Formula  Symmetry  Case  Theory  Remark  Result
diamond cubic Si  Fd-3m  In on Si's site next to interstitial Cr, net spin 4 μB at charge +1 and 5 μB at charge 0  r2SCAN  from an extrapolated curve; such barriers missed their lab check, and real ones can be far lower  classical electron capture barrier at charge +1 from the configuration coordinate diagram 1.40 eV; ΔEb for hole capture, q = 0 (classical, from potential energy curves along the configuration coordinate) 0.07 eV
wurtzite gallium nitride  -  complex formed by a vacant N site and Mn substituting for Ga, charge -1, spin 2, about C1 symmetry, nucleus: N with 4 Ga at 1.92 to 1.97 Å, 3.59 Å from the atom with the most spin, mean of 2 alike  DD-PBE0 on HSE06 geometries  may be spin-contaminated  isotropic part of the nitrogen-14 hyperfine tensor -5.12 MHz; dipolar hyperfine coupling T of ¹⁴N (A∥ = A_iso + 2T) -0.34 MHz; ¹⁴N nuclear quadrupole coupling constant -0.21 MHz; atomic spin population (Voronoi partitioning) -0.038 electrons